Computed values

the reaction cyclo[CCCHCHCH]* → CCHCHCHC* on Ru(10-11) by harmonic transition-state theory on RPBE//rev-vdW-DF2 (remark: no saddle, as the path falls straight to the products) → log10 k_fwd (s⁻¹) at 200 °C 9.5, log10 k_fwd (s⁻¹) at 300 °C 10.3, log10 k_fwd (s⁻¹) at 400 °C 10.9, log10 kr (s⁻¹) for the reverse reaction at 300 °C 1.2